* bare Ru(10-10), reaction aniline → NHPh* + H* (by N-H scission), 0.92 nm² cell, gas at 10 Pa: transition-state theory on optB88-vdW//r²SCAN+rVV10 (remark: r2SCAN+rVV10 missed its lab check on sticking probabilities; its electronic state is in doubt; r2SCAN+rVV10's magnetism here may be an artefact; with estimated vibrations) log10 of the rate constant of the reaction from the adsorbed state in s⁻¹ (250 °C) 5.5
* amorphous TiO2 with 4.1 OH/nm², reaction butanal → C4H7O* + H* (as an enolate), 10 Pa gas pressure, 1.46 nm² cell: transition-state theory on rev-vdW-DF2//r²SCAN+rVV10 (remark: this method missed its lab check on sticking probabilities; one patch of a glass that a learned potential made; with estimated vibrations) log10 of the rate constant of the reaction from the adsorbed state in s⁻¹ (250 °C) 2.8
* amorphous HfO2 with 6.7 OH per nm², reaction O-H* + HfI4 → O-HfI3* + HI at a full inhibitor layer of butylphosphonic acid (bound by BuPO3H2 + OH* → PC4H10O3* + H2O; 3.3 per nm²), 1.19 nm² cell, gas at 10 Pa: transition-state theory on HSE06-D3(BJ)//r²SCAN+rVV10 (remark: not checked against measurements; from a constrained structure, not a true saddle; one patch of a glass that a learned potential made; the true top may be higher; with estimated vibrations) log10 of the rate constant of the reaction from the adsorbed state in s⁻¹ (250 °C) 4.1
* a-Si3N4 slab terminated by NH2 (4.3 nm⁻²) and NH (4.3 nm⁻²), reaction [C4H8O]* + Ru(chd)(CO)3 → [C4H8O]Ru(chd)(CO)2* + CO (Ru(chd)(CO)3 = tricarbonyl(1,3-cyclohexadiene)ruthenium) at a full inhibitor layer of butanal (bound by butanal → C4H8O*; 0.9 per nm²), 10 Pa gas pressure, 1.16 nm² cell: transition-state theory on HSE06-D3(BJ)//r²SCAN+rVV10 (remark: not checked against measurements; a structure isn't fully relaxed; from a constrained structure, not a true saddle; its edge-sharing tetrahedra may be unusually reactive; one patch of a glass that a learned potential made; the slab has a lower form; with estimated vibrations) log10 of the rate constant of the reaction from the adsorbed state in s⁻¹ (250 °C) -29.0
* amorphous SiO2 with 4.1 OH/nm², reaction AlMe2(OiPr) → AlC4H10O* + CH3* (AlMe2(OiPr) = isopropoxodimethylaluminium), 10 Pa gas pressure, 1.45 nm² cell: transition-state theory on HSE06-D3(BJ)//r²SCAN+rVV10 (remark: r2SCAN+rVV10 missed its lab check on sticking probabilities; one patch of a glass that a learned potential made; the adsorbed and transition states count from slightly different forms of the surface; the slab has a lower form; with estimated vibrations) log10 of the rate constant of the reaction from the adsorbed state in s⁻¹ (250 °C) -22.8
* amorphous Al2O3 with 7.2 OH/nm², reaction O-H* + MoCl5 → O-MoCl4* + HCl at a full inhibitor layer of methanethiol (bound by MeSH + OH* → CH3S* + H2O; 4.5 per nm²), 10 Pa gas pressure, 1.11 nm² cell: transition-state theory on optB88-vdW//r²SCAN+rVV10 (remark: not checked against measurements; one patch of a glass that a learned potential made; the slab has a lower form; with estimated vibrations) log10 of the rate constant of the reaction from the adsorbed state in s⁻¹ (400 °C) -2.8
* hydroxylated m-ZrO2(-111) with 4.5 × 10¹⁴ bridging OH/cm², reaction [C4H8O]H* + MoO2Cl2 → [C4H8O]MoOCl2(OH)* at a full inhibitor layer of butanal (bound by butanal + H* → C4H9O*; 3.0 per nm²), less one molecule per cell,, 10 Pa gas pressure, 1.33 nm² cell: transition-state theory on HSE06-D3(BJ)//r²SCAN+rVV10 (remark: not checked against measurements; with estimated vibrations) log10 of the rate constant of the reaction from the adsorbed state in s⁻¹ (400 °C) -5.4
* bare copper(111), reaction SiH3(NiPr2) → SiH2(NiPr2)* + H* (SiH3(NiPr2) = (diisopropylamino)silane) at a full inhibitor layer of aniline (bound by aniline → C6H6N* + ½ H2; 5.4 per nm²), less one molecule per cell,, 10 Pa gas pressure, 1.48 nm² cell: transition-state theory on rev-vdW-DF2//r²SCAN+rVV10 (remark: not checked against measurements; from a constrained structure, not a true saddle; with estimated vibrations) log10 of the rate constant of the reaction from the adsorbed state in s⁻¹ (250 °C) -9.8
* bare tungsten(110), reaction Mo(CO)6 → Mo(CO)5* + CO* at a full inhibitor layer of octylphosphonic acid (bound by OctPO3H2 → PC8H18O3* + ½ H2; 5.4 per nm²), 10 Pa gas pressure, 1.48 nm² cell: transition-state theory on optB88-vdW//r²SCAN+rVV10 (remark: not checked against measurements; from a constrained structure, not a true saddle; the inhibitors move aside, over an unknown barrier; with estimated vibrations) log10 of the rate constant of the reaction from the adsorbed state in s⁻¹ (250 °C) -81.7
* bare platinum(111), reaction MoCl5 → MoCl4* + Cl* at a full inhibitor layer of ethanol (bound by EtOH → C2H5O* + ½ H2; 4.2 per nm²), 10 Pa gas pressure, 1.67 nm² cell: transition-state theory on rev-vdW-DF2//r²SCAN+rVV10 (remark: not checked against measurements; from a constrained structure, not a true saddle; the reference layer relaxed to a lower form; with estimated vibrations) log10 of the rate constant of the reaction from the adsorbed state in s⁻¹ (400 °C) 10.4
* native oxide of tungsten, modeled as amorphous WO3 with 4.1 OH per nm², reaction [C4H9O3P]H* + Ru(EtCp)2 → [C4H9O3P]Ru(EtCp)* + EtCpH (Ru(EtCp)2 = bis(ethylcyclopentadienyl)ruthenium) at a full inhibitor layer of butylphosphonic acid (bound by BuPO3H2 + OH* → PC4H10O3* + H2O; 1.4 per nm²), less one molecule per cell,, 10 Pa gas pressure, 1.46 nm² cell: transition-state theory on optB88-vdW//r²SCAN+rVV10 (remark: not checked against measurements; one patch of a glass that a learned potential made; with estimated vibrations) log10 of the rate constant of the reaction from the adsorbed state in s⁻¹ (250 °C) -8.9
* bare cobalt(0001), reaction [C6H5N]H* + Ru(EtCp)2 → [C6H5N]Ru(EtCp)* + EtCpH (Ru(EtCp)2 = bis(ethylcyclopentadienyl)ruthenium) at a full inhibitor layer of aniline (bound by aniline → C6H6N* + ½ H2; 2.0 per nm²), less one molecule per cell,, 10 Pa gas pressure, 1.47 nm² cell: transition-state theory on optB88-vdW//r²SCAN+rVV10 (remark: not checked against measurements; with estimated vibrations) log10 of the rate constant of the reaction from the adsorbed state in s⁻¹ (250 °C) -6.9
* bare molybdenum(110), reaction [C4H9S]* + MoO2(acac)2 → acac* + [C4H9S]MoO2(acac) (MoO2(acac)2 = bis(acetylacetonato)dioxomolybdenum) at a full inhibitor layer of butanethiol (bound by BuSH → C4H9S* + ½ H2; 5.9 per nm²), 10 Pa gas pressure, 1.54 nm² cell: transition-state theory on optB88-vdW//r²SCAN+rVV10 (remark: not checked against measurements; a structure isn't fully relaxed; from a constrained structure, not a true saddle; its electronic state is in doubt; with estimated vibrations) log10 of the rate constant of the reaction from the adsorbed state in s⁻¹ (250 °C) -58.4
* Cu2O(100) with 5.6 bridging OH per nm² (a model of copper's native oxide), reaction Hf(NMe2)4 → Hf(NMe2)3* + NMe2* (Hf(NMe2)4 = tetrakis(dimethylamido)hafnium) at a full inhibitor layer of bis(dimethylamino)dimethylsilane (bound by SiMe2(NMe2)2 + H* → SiC4H12N* + C2H7N; 1.4 per nm²), less one molecule per cell,, 1.43 nm² cell, gas at 10 Pa: transition-state theory on optB88-vdW//r²SCAN+rVV10 (remark: not checked against measurements; from a constrained structure, not a true saddle; with estimated vibrations) log10 of the rate constant of the reaction from the adsorbed state in s⁻¹ (250 °C) 6.8
* bare TiN(100), reaction RuCp2 → C10H9Ru* + H* (by C-H scission, with the H going to the surface's N; RuCp2 = bis(cyclopentadienyl)ruthenium) at a full inhibitor layer of 3-hexyne (bound by hexyne → C6H9* + ½ H2; 2.8 per nm²), less one molecule per cell,, 1.78 nm² cell, gas at 10 Pa: transition-state theory on optB88-vdW//r²SCAN+rVV10 (remark: not checked against measurements; with estimated vibrations) log10 of the rate constant of the reaction from the adsorbed state in s⁻¹ (250 °C) -0.1